When CSi3 (space group #115) is calculated with PET-OMat-S (machine-learned potential), the compression modulus is 124 GPa.

When GaAlN2 (space group Ima2) is calculated with HSE06@PBE, the calculated band gap is 3.90 eV.

When Cs4HgCdTe2 (space group R-3m) (+1% biaxial strain in the (0001) plane) is calculated with PET-OMAD-S (machine-learned potential), the ΔE vs. the undeformed cell is 0.836 meV/atom and the average of the two in-plane principal stresses (tension taken as positive) is 0.316 GPa.

We ran DFT (PBE) on MgZnS2 (space group Cm) (+2.4% biaxial strain in the (001) plane, other dimensions held) and found that its ΔE vs. the undeformed cell is 10.50 meV/atom and its average of the two in-plane principal stresses (tension taken as positive) is 3.161 GPa.